[DFT (r2SCAN)] HfRh2Ga (I4/mmm), neutral vacant Rh site (VRh), 32-atom cell: mean radial shift ⟨Δr⟩ of the defect's first neighbours (negative if inward) = -0.028 angstrom, maximum atomic displacement in the host lattice = 0.089 angstrom
[SOGGA] RhPt2Pd8 (C2/m), (001) surface, 5.9 Å film: electron work function = 5.05 eV
[BEEF-vdW] Ba2Sr3Al5Sn (P-6m2), Zn incorporated on the Al sublattice (ZnAl) (3-fold site), 1 in 20 (remark: doubtful): density of states within about 0.4 eV of the Fermi energy = 0.412 states/eV per atom
[hybrid DFT (HSE06)] In6N3PAs2(10-10) slab (P31m), 5.8 Å film: ionization potential (IP) = 5.49 eV
[DFT-PBEsol] AgCdInSe3 (Cm), Au substituting for Cd, 1 in 6 (remark: doubtful): substitutional energy = 1.62 eV
[hybrid DFT (HSE06)] Nb2VWC3 (R3m), (11-20) surface, 6.1 Å film (remark: doubtful: it includes the strain energy of another functional's geometry): specific surface energy = 3.03 J m-2
[DFT (r2SCAN)] Ba2Mn2As2O (C2/m), neutral vacant O site (VO), 28-atom cell (remark: doubtful): maximum spin magnetic moment on a single atom = 4.289 μB
[rev-vdW-DF2] AlB3N3P (Imm2): density of states within about 0.4 eV of the Fermi energy = 0.186 states/eV per atom
[DFT (r2SCAN)] Zr2MoGe2 (P4/mbm), Hf incorporated on the Zr sublattice (HfZr), 1 in 12: density of states within about 0.4 eV of the Fermi energy = 0.344 states/eV per atom
[PET-MAD-S 1.6 (machine-learned potential)] MgY3Ir2RhZn2(010) slab (Amm2), 18.5 Å film: specific surface energy = 1.55 J m-2
[DFT (LDA)] gallium phosphide, Se incorporated on the Ga sublattice (SeGa), 1 in 16: computed largest E_g near the Fermi energy = 0.467 eV, computed energy gap between occupied and unoccupied states = 0.156 eV [measured: undoped GaP (sphalerite, F-43m): band gap = 2.24 eV (298 K)]
[rVV10] LaFeSi2(001) slab (Cmcm), 10.0 Å film: density of states within about 0.2 eV of the Fermi energy = 0.724 states/eV per atom, spin polarisation near the Fermi level = -26.28 %, maximum spin magnetic moment on a single atom = 1.639 μB
[DFT (r2SCAN)] Ta5VC3 (P3m1), neutral Ta vacancy (site 1 of 5), 36-atom cell: mean radial shift ⟨Δr⟩ of the defect's first neighbours (negative if inward) = 0.055 angstrom, maximum atomic displacement in the host lattice = 0.082 angstrom
[MS-B86bl] Pt2Cu2Al (R-3m), neutral Cu-on-Al antisite (CuAl), 35-atom cell, from the pure elements (remark: doubtful: it includes the strain energy of another functional's geometry): ΔE_f = -0.13 eV
[DFT-PBEsol] Ta2Ru5As (Pbam): mean atomic volume = 14.4 Å3/atom
[rVV10] AlSiTe (R-3m), sheet, 1 layer: formation energy from the elements = -0.19 eV/atom